When an In atom (neighbours O at 2.14, 2.19, 2.19, 2.19, 2.21 and 2.22 Å; nearest metal Zn at 3.28 Å; 3.43 Å from the defect) at interstitial H (charge 0; as H on metal; nearest metals Zn at 1.8 Å, In at 2.0 Å, Zn at 3.1 Å, In at 3.1 Å and Zn at 3.1 Å) in amorphous 4:2:3 indium-gallium-zinc oxide is calculated with HSE06 on r2SCAN geometries (remark: a learned potential made the glass; the structure isn't a minimum in HSE06; this method's Ga and In couplings were 30 to 70% too small in two measured radicals; the isotropic part lacks core polarization; this form is never the stable one in HSE06), the isotropic ¹¹⁵In hyperfine coupling is -46.1 MHz, the principal ¹¹⁵In hyperfine value (smallest in size) is -45.4 MHz, the principal ¹¹⁵In hyperfine value (middle in size) is -45.9 MHz and the principal ¹¹⁵In hyperfine value (largest in size) is -47.1 MHz.
We ran LAK on r2SCAN geometries on a Zn atom (bonded to 4 O at 1.92 to 2.09 Å) in amorphous 4:1:1 indium-gallium-zinc oxide (undefected host, quenched structure no. 3) (remark: such values missed their lab check; a learned potential made the glass) and found that its quadrupole coupling C_Q of ⁶⁷Zn is 23.9 MHz.
When the reaction Hf* + 4 F* + SiBr4(g) → Hf vacancy + HfF3Br(g) + SiFBr3(g) at a top Hf atom (originally bonded to 6 F) on non-crystalline HfOF2 (surface unit cell of 1.39 nm²) is calculated with ωB97M-V//r2SCAN+rVV10 (remark: r2SCAN+rVV10 missed its lab check on which materials etch; one site of one small amorphous model), the overall reaction energy per atom removed is 2.70 eV.
When C-substituted InAs (F-43m, In-site dopant fraction 6.25%, dopant concentration 1.1×10²¹ cm⁻³) (periodically repeated neutral impurity, at the pure host's r2SCAN+rVV10 lattice constants, SOC not included) is calculated with r2SCAN (remark: not checked against measurements; its carriers are neither clearly free nor bound), the shift of the valence band edge on doping (aligned at the host's cores) is -0.058 eV, the spectral weight kept by the valence band edge is 88 % and the share of the valence band edge on C is 0.8 %.
When substitutional nickel on the silicon site (Ni(Si)) in 4H-SiC (4H polytype, charge -2, spin 1, on the hexagonal site of Si, about C3v symmetry, nucleus: C with 3 Si at 1.82 to 1.83 Å and 1 Ni at 2.02 Å, 2.02 Å from the atom with the most spin, mean of 3 alike) is calculated with r2SCAN on HSE06 geometries, the net spin on the atom (in its Voronoi cell) is 0.113 electrons.
When gaseous Hf(SiH3)(OMe)3 (name: trimethoxo(silyl)hafnium) is calculated with ωB97X-D3(BJ), the Hirshfeld charge on the Hf atom is 0.76 e, the Hirshfeld charge on the silyl ligand is -0.21 e and the Hirshfeld charge on each methoxo ligand is -0.18 e.
We ran r2SCAN on an O atom (bonded to 3 In; 3.29 Å from the defect) at interstitial H (charge -1; as H on metal; nearest metals In at 1.9 Å, In at 2.0 Å, Ga at 3.2 Å, Ga at 3.3 Å and Ga at 3.4 Å) in amorphous InGaZnO4 (a-InGaZnO4) (remark: not checked against measurements; a learned potential made the glass; usually not the lowest form at this charge; includes a lasting rearrangement of the glass; without the cell's charged background, about 0.2 eV higher per unit of positive charge; with the core hole its sign may differ) and found that its initial-state O 1s binding-energy shift (relative to its element's mean in the defect-free film) is -0.05 eV and its initial-state O 1s binding-energy shift (relative to the same atom without the defect) is 0.16 eV.
We ran ωB97M-V with measured sublimation enthalpies and rev-vdW-DF2's formation energy of the solid on the reaction Ti(CH3CH(CH3)O)4(g) + 2 SiH3N(CH3)2(g) → TiSi2(s) + 4 CH3C(CH3)O(g) + 2 CH3NCH2(g) + 6 H2(g) (remark: this method missed its lab check) and found that its reaction enthalpy at 298 K is 6.87 eV.
When the technetium interstitial (Tc(i)) in c-Si (charge -1, spin 1, about Td symmetry, nucleus: Si with 4 Si at 2.31 to 2.38 Å and 1 Tc at 2.46 Å, 2.46 Å from the atom with the most spin, mean of 4 alike) is calculated with r2SCAN on HSE06 geometries (remark: sensitive to the k-mesh; the isotropic part lacks core polarization), the isotropic ²⁹Si hyperfine coupling a is -12.9 MHz and the axial ²⁹Si hyperfine coupling b (A∥ = a + 2b) is 4.55 MHz.
We ran ωB97M-V//ωB97X-D3(BJ) on gaseous Al(NH2) (name: amidoaluminium) and found that its ground-state spin multiplicity is 1.
When a top Cu atom (originally bonded to 4 Cl) carrying 1 H (the surface has 1 Cl fewer) on CuCl2(001) surface (surface unit cell of 1.67 nm²) is calculated with r2SCAN+rVV10 (remark: a lower magnetic state may exist; a state may be metastable), the Bader charge of the Cu atom is 0.87 e, the outward displacement of the Cu atom is -0.10 Å, the length of the Cu atom's shortest bond to the surface is 2.20 Å and the number of the Cu atom's remaining bonds to the surface is 3.
We ran RPBE//rev-vdW-DF2 on loss of one H atom from adsorbed CH3C(CH)NH2 to the surface, forming CH3C(CH)NH* and H*, on Si-terminated CoSi2(111) and found that its activation barrier from the adsorbed reactant is 0.85 eV.
We ran LDA on (Gd, Nb) co-doped monoclinic ZrO2 (P21/c) with 12.5% Gd and 12.5% Nb on the cation sites (zero pressure, one Zr24Gd4Nb4O64 SQS) (remark: not checked against measurements; 4f levels left out) and found that its computed band gap (counting any defect levels) is 2.92 eV.
When Al(NMe2)3 adsorbed on fluorinated monoclinic HfO2(-111), with 18.3 F per nm² (coverage 0.76 per nm², intact) is calculated with r2SCAN+rVV10 (remark: the surface is metastable, as it has a lower form; a bond of the surface opens), the net Bader charge on the adsorbate is 0.32 e and the vacuum level shift on adsorption is -0.28 eV.
When (3-aminopropyl)triethoxysilane adsorbed on bare Ru(0001) (molecular adsorption, coverage 0.63 nm⁻²) is calculated with r2SCAN+rVV10, the net Bader charge on the adsorbate is 0.04 e and the work function change on adsorption is -1.96 eV.
When Re migration by the vacancy mechanism in rock-salt TiN (Fm-3m) (path: the lowest for long-range travel, on Ti's site, paired with a vacancy of Ti) is calculated with PBEsol (remark: not checked against measurements), the migration barrier is 4.23 eV.
When the Mo adatom on Mo/Si-terminated A15 Mo3Si(211) (unreconstructed surface, lowest-energy termination) is calculated with PBEsol (remark: not checked against measurements; this ideal face wouldn't be stable in equilibrium), the effective formation energy (against the bulk, stoichiometric crystal at 300 °C) is 0.81 eV.
When the first intermediate in the aqueous cleavage of the Si-O bond of SiH(OSiH3)2-OSiH3 (a cluster model of hydrogen silsesquioxane) by HF (3 further explicit waters, etchant at 1 mol/L, associative path; at this point: adduct) is calculated with ωB97M-V/SMD//B3LYP-D4, the Si-O Wiberg bond order (bond to the leaving group) is 0.68, the intrinsic atomic orbital charge on the central Si is 1.66 e, the intrinsic atomic orbital charge on the leaving O is -1.01 e and the Si-F Wiberg bond order (new bond) is 0.46.
We ran ωB97M-V//ωB97X-D3(BJ) on gaseous BCl(OMe)⁻ (anion of: chloro(methoxo)boron) and found that its ground-state spin multiplicity is 1.
We ran HSE06 on a dangling bond of N3≡Ga• type near the Al0.25Ga0.75N(0001)/Al2O3 interface (0.9 Å into the Al0.25Ga0.75N from interface 1, the Ga face, (0001), of Al0.25Ga0.75N against Al2O3, total charge 0, reaction: Ga-H + HF → Ga-F + H2) (remark: one path at one site in one model; an end point may not be fully relaxed; the products have a lower arrangement; not checked against measurements) and found that its reverse barrier is 0.85 eV and its reaction energy (final less initial state) is -0.52 eV.
We ran rev-vdW-DF2//r2SCAN+rVV10 on the reaction O-H* + Ru(dmpd)2 → O-Ru(dmpd)* + Hdmpd (Ru(dmpd)2 = bis(2,4-dimethylpentadienyl)ruthenium) on methylated amorphous SiO2 as a model for SiOCH, with 2.8 Si–CH3 nm⁻² and 1.4 OH nm⁻² (1.45 nm² surface unit cell) (remark: not checked against measurements; one patch of a glass that a learned potential made; the slab may have a lower form) and found that its reaction energy (from the separated reactants to the adsorbed products) is -0.49 eV, its reaction energy (from the separated reactants to the separated products) is 0.98 eV and its desorption energy of the gaseous product is 1.47 eV.
When the reaction [CHO2]* + Ru(EtCp)2 → EtCp* + [CHO2]Ru(EtCp) (Ru(EtCp)2 = bis(ethylcyclopentadienyl)ruthenium) at a full inhibitor layer of HCOOH (bound by HCOOH + NH2* → CHO2* + NH3; 4.3 per nm²), less one molecule per cell, on NH2/NH-terminated amorphous Si3N4 (4.3 NH2/nm², 4.3 NH/nm²) (1.16 nm² surface unit cell) is calculated with HSE06-D3(BJ)//r2SCAN+rVV10 (remark: not checked against measurements; its edge-sharing tetrahedra may be unusually reactive; one patch of a glass that a learned potential made; the slab has a lower form), the reaction energy (from the separated reactants to the adsorbed products) is 2.28 eV and the reaction energy (from the separated reactants to the separated products) is 2.64 eV.
When the gas-phase reaction SeH(OtBu) → Se + tBuOH is calculated with transition-state theory on r2SCAN-D4//PBE0-D3(BJ) (remark: not checked against measurements; the products need a change of spin), the log10 of the high-pressure rate constant in s⁻¹ (200 °C) is -4.1, the log10 of the high-pressure rate constant in s⁻¹ (300 °C) is -1.1 and the log10 of the high-pressure rate constant in s⁻¹ (400 °C) is 1.1.
When the transition state of the gas-phase ligand exchange Mo(CH2CHCH2)Cp(CO)2 + Al(CH3)3 → Mo(CH2CHCH2)(CH3)(CO)2 + Al(CH3)2Cp (step 1 of 2 along the singlet reaction coordinate) is calculated with ωB97X-D3(BJ), the Mo-C distance (bond that the reaction breaks) is 2.42 Å, the Mo-C Mayer bond order (bond that the reaction breaks) is 1.11, the Al-C distance (bond that the reaction breaks) is 2.00 Å, the Al-C Mayer bond order (bond that the reaction breaks) is 0.89, the Mo-C distance (bond that the reaction forms) is 2.85 Å and the Mo-C Mayer bond order (bond that the reaction forms) is 0.23.
We ran LAK + Boltzmann transport with a constant relaxation time on Heusler LiNi2Sn (r2SCAN lattice parameters and atomic positions) (remark: the same calculation in r2SCAN missed its lab check on Hall coefficients for a constant mean free path; the lattice has imaginary phonons at 295 K in one or more functionals) and found that its ordinary weak-field Hall coefficient at 295 K (negative if electron-like) is 0.494 ×10⁻¹⁰ m³/C.
When O at the Σ7 symmetric tilt GB with (321) boundary plane and [-111] rotation axis in fcc Rh (1 solute atom per 0.81 nm²) is calculated with r2SCAN (remark: only its sign was checked against measurements; the host has moments that may be an artifact), the Rice-Wang change in the work of separation per solute atom (negative if embrittling) (solute at its most stable site on either fracture surface) is -2.30 eV and the change in the work of separation per area (solute at its most stable site on either fracture surface) is -0.45 J/m².
When an O vacancy near the interface of amorphous SiO2 on amorphous InGaZnO4 (model 2) (1.8 Å into the amorphous SiO2 from interface 1, total charge 0, reaction: among the atoms of Si-Si + H2S, a step that breaks In-O, In-O, In-O, Zn-O, O-H, Si-S and S-H and forms Ga-O, In-O, In-O, In-O, In-O, In-S, Zn-S, Zn-O, O-H, Si-S and Si-H) is calculated with r2SCAN+rVV10 (remark: one path at one site in one model; may include a change elsewhere in the stack; not checked against measurements), the energy of the final state relative to the neutral site alone and H2S in the gas is -3.72 eV.
When Mo(NH3)Cl5* dissociation to Mo(NH3)Cl4* and Cl* on the Mo/N termination of β-Mo2N(001) is calculated with harmonic transition-state theory on r2SCAN+rVV10//rev-vdW-DF2 (remark: the same calculation in rev-vdW-DF2 missed its lab check on barriers; may include the slab's own magnetism; further bonds break past the saddle), the log10 of the forward rate constant in s⁻¹ (200 °C) is 3.0, the log10 of the forward rate constant in s⁻¹ (300 °C) is 4.7, the log10 of the forward rate constant in s⁻¹ (400 °C) is 5.9 and the log10 of the backward rate constant in s⁻¹ (300 °C, per site at unit coverages) is -18.9.
We ran r2SCAN + Boltzmann transport with a constant mean free path on BaCu (P63/mmc) (r2SCAN structure) (remark: not checked against measurements; without dispersion, so weakly bound layers or chains may lie too far apart) and found that its transverse orbital magnetoresistance Δρ/ρ (averaged over three axes, with field times mean free path at 100 T nm) is 4.6 %, its transverse orbital magnetoresistance Δρ/ρ (averaged over three axes, with field times mean free path at 1000 T nm) is 90 %, its longitudinal orbital magnetoresistance Δρ/ρ (averaged over three axes, with field times mean free path at 100 T nm) is 2.1 % and its longitudinal orbital magnetoresistance Δρ/ρ (averaged over three axes, with field times mean free path at 1000 T nm) is 28 %.
We ran transition-state theory on ωB97M-V//PBE0-D3(BJ) with Lindemann falloff on the gas-phase reaction AlH2(MeCp) → AlH + MeCpH (MeCpH: 1-methylcyclopentadiene) (remark: this method missed its lab check on main-group rates; a bond opens before this saddle, over an unknown barrier) and found that its log10 of an upper bound on the rate constant in s⁻¹ (300 °C, in 100 Pa of N2) is -7.3.
When InGaZnO4 in the R3m structure with 11.1% Ce occupancy of the Ga positions (dopant density 1.4×10²¹ cm⁻³) (host crystal with unmixed Ga and Zn layers at its undoped r2SCAN lattice constants, regularly spaced neutral dopants, without spin-orbit effects) is calculated with HSE06 on r2SCAN geometries (remark: not checked against measurements), the computed mean energy of the majority-spin impurity band in the gap (above the valence band edge) is 2.89 eV, the computed bottom of the majority-spin impurity band in the gap (above the valence band edge) is 2.69 eV, the computed top of the majority-spin impurity band in the gap (above the valence band edge) is 2.92 eV, the filling of the majority-spin impurity band in the gap is 100 %, the share on Ce of the majority-spin impurity band in the gap is 91 % and the share on Ce's neighbors of the majority-spin impurity band in the gap is 1 %.
When the fifth intermediate in the aqueous cleavage of the Si-N bond of Si(NH2)3-N(CH3)SiH3 (a cluster model of SiCN) by acid hydrolysis with H3O⁺ (3 further explicit waters, etchant at 1 mol/L, associative path; at this point: adduct) is calculated with B3LYP-D4/C-PCM, the Si-N distance (bond to the leaving group) is 1.962 Å.